Bi2Sb2Te3Se3(11-20) (R3m, no. 160) by r2SCAN+rVV10 → surface formation energy 0.51 J/m^2